Computed values

compound, symmetry, case, functional, remark, result, measured
Ti3Ta4NbC4, "P3m1, no. 156", "W on the Nb site, substituted fraction x = 1/4", r2SCAN meta-GGA, -, energy of substitution 0.6 eV, -
TaTiSi2, R-3m, -, BLYP, -, DOS near E_F (about ±0.2 eV) 0.622 states/eV per atom; Fermi velocity averaged over the Fermi surface 3.936 10⁵ m/s, -
Mn6N, C2/m, "neutral N interstitial, 28-atom cell", SOGGA, -, DOS near E_F (about ±0.4 eV) 1.175 states/eV per atom, -
Ti3IrCo2, P-3m1, -, DFT (PBEsol), -, lowest q = 0 optical phonon frequency ν_opt (minus sign if imaginary) 73.61 1/cm, -
Li2BaNb2O7, "I4/mmm, no. 139", "neutral Nb interstitial, periodic cell with 24 atoms", WC, doubtful, total spin moment m_s of the cell 0.125 μ_B; maximum local spin moment 0.040 μ_B, -
BaLu2NiO5, "Immm, no. 71", -, r2SCAN meta-GGA, -, net magnetization 0.2 μB per atom, -
ordered AlAs0.5Sb0.5, "P3m1, no. 156", -, r2SCAN meta-GGA, -, lattice parameter a 4.180 Å; c-axis lattice parameter 13.79 Å, -
VIn2AlO6, R3, -, PBEsol+U, -, maximum local spin moment 1.879 μ_B, -
Nb2CN, "Cmc21, no. 36", "neutral Nb monovacancy, periodic cell with 32 atoms", r2SCAN meta-GGA, -, "avg. 1NN radial relaxation around the defect (+ outward, − inward) 0.159 Å; max. displacement of host atoms 0.206 Å", -
Na2ZrCl6, "R-3, no. 148", "2D sheet, 1L nanosheet", r2SCAN+D3(BJ)-ATM, doubtful, electron effective mass m* 2.67 m0, -
Rb4Cd4O2SeS3, "P1, no. 1", -, MACE-MPA-0 (machine-learned potential), -, B_0 22 GPa, -
fergusonite LaNbO4, "C2/c, no. 15", "Ir on the Nb site, substituted fraction x = 1/4", r2SCAN+D3(BJ), -, energy of substitution 9.1 eV, -
Ti2Ru4SnGe, P4/mmm, -, r2SCAN meta-GGA, doubtful: the gap is so narrow that the bands may be crossed or inverted, calculated energy gap 0.1 eV, -
W3SeO12, "C2, no. 5", -, r2SCAN meta-GGA, -, excess enthalpy over a mechanical mixture of P6322 SeO3 and P6322 WO3 0.387 meV per atom, -
Na4AgCl5, "R-3m, no. 166", "(11-20) facet, film 7.9 angstroms in thickness", HSE12, -, ionization potential (IP) 6.7 eV, -
Tl4InI5, -, "(010) slab, slab thickness of about 10 Å", r2SCAN meta-GGA, -, E_vac − E_CBM 2.8 eV, -
TiWMo2Si8, "P4/mmm, no. 123", "neutral Ti monovacancy, periodic cell with 48 atoms", DFT (PBEsol), -, DOS near E_F (about ±0.4 eV) 0.247 states/eV per atom, -
URhIn, P-62m, -, DFT (PBEsol), -, lattice parameter a 7.120 Å; c-axis lattice parameter 4.110 Å; theoretical density 12.58 g/cm³; average nearest-neighbor distance 2.797 Å; smallest interatomic separation 2.704 Å, -
ScAuSnS2Se, Cmcm, "As substituting for Se, 1 in 6", DFT (PBEsol), -, energy of substitution 1.4 eV, -
TiPo, "P63/mmc, no. 194", "Hf on the Ti site, 25% Hf substitution", r2SCAN meta-GGA, -, DOS near E_F (about ±0.4 eV) 0.784 states/eV per atom, -
KFeO2, "I-42d, no. 122", "Pb on the Fe site, substituted fraction x = 1/8", DFT (PBEsol), -, energy of substitution 2.0 eV, -
YNiAl2, "Cmcm, no. 63", -, MACE-MPA-0 (machine-learned potential), -, V/N 18 A^3/atom, -
Cd6S5Se, "Cm, no. 8", -, DFT (PBEsol), -, electron effective mass m* 0.11 m0, -
Zn3AsBr2I, Pm, "Te substituting for I, 1 in 4", r2SCAN meta-GGA, -, lattice parameter a 6.738 Å; cell parameter along the b axis 4.032 Å; c-axis lattice parameter 7.400 Å; average distance from the dopant site to its 3 nearest neighbors 2.565 Å; relative variation of the volume per atom -1.721 %, -
Ba2Si, "Pnma, no. 62", -, vdW-DF3-opt1, -, calculated energy gap 0.0 eV, -
PuSb2, "Cmce, no. 64", "(110) facet, film 8.6 angstroms in thickness", DFT (PBEsol), -, surface energy per unit area 0.7 J m⁻², -
MgY3Ir3Zn2, "Amm2, no. 38", "(010) facet, film 6.1 angstroms in thickness", r2SCAN meta-GGA, -, average nearest-neighbor distance 2.689 Å; film thickness measured between the outermost atomic centers 4.844 Å; smallest interatomic separation 2.606 Å, -
Zn8S3Te5, Pm, -, DD-r2SCANH, -, calculated maximum bandgap in the neighbourhood of the Fermi energy 1.739 eV; calculated electronic gap between occupied and empty levels 1.739 eV, -
Ra2CaPtO6, Fm-3m, "neutral Ca vacancy, 40-atom cell", DFT-LDA, -, DOS near E_F (about ±0.4 eV) 0.682 states/eV per atom, -
InGaZnO4, "Cm, no. 8", -, HSE06 hybrid DFT, -, calculated energy gap 3.0 eV, InGaZnO4 (R-3m): band gap 3.5 eV (single crystal)
Sc6ZrS8, "Fm-3m, no. 225", -, r2SCAN+D3(BJ)+SOC, -, DOS near E_F (about ±0.4 eV) 0.511 states/eV per atom, -
anti-Th3P4-type Yb4As3, -, "Lu on the Yb site, substituted fraction x = 1/16", MS2, doubtful: it includes the strain energy of another functional's geometry, energy of substitution -1.0 eV, -